Simulation summary

When CsI (cesium iodide) (space group F4̄3m) is calculated with DFT-PBE, the magnetic moment per atom is 0.00 μB per atom. We ran r2SCAN+U on LiAl₃Cr₂O₈ (space group Imm2) and found that its magnetic moment per atom is 0.00 μB per atom. We ran r2SCAN+rVV10 on RbCaI₃ (space group Pnma) and found that its magnetic moment per atom is 0.00 μB per atom. We ran r2SCAN+rVV10 on BaSbAs (space group Cmmm) and found that its magnetic moment per atom is 0.00 μB per atom. We ran r2SCAN+U on LiNiAsO₄ (space group Imma) and found that its magnetic moment per atom is 0.00 μB per atom. When BaAsCl (space group Pnma) is calculated with DFT-PBE, the magnetic moment per atom is 0.00 μB per atom. When Ba₃ScSe₄Cl (space group I4/mcm) is calculated with DFT-PBE, the magnetic moment per atom is 0.00 μB per atom. We ran DFT-r2SCAN on EuNi₅H₄ (space group Cmmm) (remark: the magnetic order is undecided) and found that its magnetic moment per atom is 0.60 μB per atom. When BaTiS₃ (barium titanium sulfide) (space group R3̄m) is calculated with DFT-r2SCAN, the magnetic moment per atom is 0.00 μB per atom. When K₄ZnS₃ (space group Cm) is calculated with DFT-r2SCAN, the magnetic moment per atom is 0.00 μB per atom. When Fe₂O(AsO₄) (space group I4₁md) is calculated with r2SCAN+U, the magnetic moment per atom is 0.00 μB per atom. We ran DFT-r2SCAN on KLaGeSe4 (space group P21) and found that its magnetic moment per atom is 0.00 μB per atom.